First-principles data

amorphous InGaZnO4 (a-InGaZnO4), Ga atom (neighbours O at 1.83, 1.84 and 1.86 Å; H at 1.59 Å; nearest metal Zn at 2.91 Å; 1.59 Å from the defect) at an O vacancy holding one H (charge -1; as H on metal; the missing O was bonded to 1 In, 1 Ga and 1 Zn; nearest metals Ga at 1.8 Å, Zn at 2.1 Å, In at 2.6 Å, Zn at 2.7 Å and Zn at 3.3 Å) by r²SCAN (remark: such values missed their lab check; a learned potential made the glass; it may ionize in a larger cell; metals trap two of the electrons, and in HSE06 such forms are almost never as stable as charge +1; includes a lasting rearrangement of the glass) => C_Q(⁷¹Ga) -12.2 MHz, asymmetry parameter of the nuclear quadrupole interaction 0.73